Computed values

DFT-r2SCAN run on LiCdGaF6 (space group P312, no. 149) finished: formation enthalpy = -2.85 eV per atom
r²SCAN+rVV10 run on HeBiCl3 (space group R3c, no. 161) finished: formation enthalpy = -0.92 eV per atom
DFT-r2SCAN run on BaSn2BrF5 (space group P4mm, no. 99) finished: formation enthalpy = -2.76 eV per atom
DFT-r2SCAN run on C15b LaMgNi4 finished: formation enthalpy = -0.24 eV per atom
DFT-HSE06 run on Li4MgP2 (space group R-3m) finished: formation enthalpy = -0.75 eV per atom
DFT-HSE06 run on KCuSe (space group P63/mmc) finished: formation enthalpy = -0.84 eV per atom
r²SCAN+rVV10 run on SiO2 (space group P2_1/c, no. 14) finished: formation enthalpy = -3.04 eV per atom [observed: SiO2 (low-temperature quartz, P3121): formation enthalpy -911.5 kJ/mol (298 K)]
DFT-r2SCAN run on LiCdVO4 (space group Cmcm, no. 63) finished: formation enthalpy = -2.24 eV per atom